First-principles data

| compound | symmetry | case | method | remark | maximum zone-center phonon frequency (no LO-TO splitting) [cm-1] |
|---|---|---|---|---|---|
| ScRbC₂O₆ | #148 | - | r²SCAN+D3(BJ) | without LO-TO splitting | 1428 |
| Cu2Ga2Se3S | C2 | at 2 GPa | HSE06 | without LO-TO splitting | 348 |
| HfSSe | P3m1 | +1% biaxial strain in the (0001) plane | rVV10 | without LO-TO splitting | 301 |
| SnAu₂MgCa | #119 | - | r2SCAN | without LO-TO splitting | 244 |